Simulation summary

Ga2AlAs3 [Imm2], (010) surface, 6.1 Å film | PBE | E_surf 0.60 J/m2
TaNbC2 [P-6m2], (11-20) surface, 3.7 Å film | PBEsol | E_surf 2.36 J/m2
HfSiC₂ [P3m1], (11-20) surface, film thickness 8.2 Å | PBE (remark: doubtful: it includes the strain energy of another functional's geometry) | E_surf 1.58 J/m2
Ti₂Hf₂C₃N [R-3m], (11-20) surface, film thickness 6.3 Å | PBEsol | E_surf 3.41 J/m2
Si₂CGe [Pmn2₁], (100) surface, film thickness 5.0 Å | LDA | E_surf 1.52 J/m2
theta-CuAl₂, (101) surface, film thickness 5.7 Å | LDA (remark: doubtful: it includes the strain energy of another functional's geometry) | E_surf 1.35 J/m2
triiron silicide [Fm-3m], (110) surface, film thickness 3.9 Å | WC (remark: doubtful: it includes the strain energy of another functional's geometry) | E_surf 2.70 J/m2
AlNb [Cmmm], (010) surface, film thickness 12.9 Å | PET-OMat-S (machine-learned potential) | E_surf 1.59 J/m2
rock salt titanium(III) nitride [Fm-3m], (001) surface, film thickness 12.6 Å | r2SCAN (remark: doubtful: it includes the strain energy of another functional's geometry) | E_surf 1.39 J/m2
tetragonal rutile vanadium(IV) oxide, (001) surface, film thickness 5.4 Å | PET-OMAD-S (machine-learned potential) | E_surf 1.23 J/m2
TlAs [F-43m], (110) surface, film thickness 6.7 Å | PBEsol (remark: doubtful: it includes the strain energy of another functional's geometry) | E_surf 0.43 J/m2
ordered In₀.₅Al₀.₅P [Pmc2₁], (010) surface, film thickness 13.8 Å | PET-OMat-S+D3(BJ) (machine-learned potential) | E_surf 0.84 J/m2
copper germanium selenide [Cc], (010) surface, film thickness 17.6 Å | PBEsol | E_surf 0.43 J/m2
Ru₂WTi [P4/mmm], (110) surface, film thickness 12.5 Å | PBE | E_surf 2.40 J/m2
Al₃Ga₂AsSb₄ [R3m], (11-20) surface, film thickness 8.6 Å | PBEsol+D3 (remark: doubtful: it includes the strain energy of another functional's geometry) | E_surf 0.75 J/m2
clausthalite (lead monoselenide), (001) surface, film thickness 9.2 Å | PBEsol | E_surf 0.29 J/m2
Zn₃GeO₄ [R3m], (11-20) surface, film thickness 5.1 Å | SevenNet-0 (machine-learned potential) | E_surf 0.43 J/m2
L10 FeNi [P4/mmm], (110) surface, film thickness 5.2 Å | PBEsol | E_surf 2.74 J/m2
FeRbS₂ [C2/c], (001) surface, film thickness 7.2 Å | r2SCAN (remark: doubtful: it includes the strain energy of another functional's geometry) | E_surf 0.52 J/m2
NiPtK₄ [R-3m], (11-20) surface, film thickness 5.3 Å | PBEsol | E_surf 0.22 J/m2
low quartz (silicon(IV) oxide), (0001) surface, film thickness 5.5 Å | PBEsol | E_surf 2.39 J/m2; vs observed: SiO2 (quartz, P3121): mean surface energy 0.78 J/m² (powder)
VScSi₂ [Pmn2₁], (100) surface, film thickness 5.4 Å | PET-MAD-S 1.6+D3(BJ) (machine-learned potential) | E_surf 2.07 J/m2
titanium(IV) oxide [Pnma], (001) surface, film thickness 9.0 Å | PBE | E_surf 0.73 J/m2; vs observed: TiO2 (rutile, P42/mnm): mean surface energy 2.2 J/m² (surface enthalpy)
Al₂NiPt [I4/mmm], (100) surface, film thickness 10.4 Å | r2SCAN | E_surf 1.46 J/m2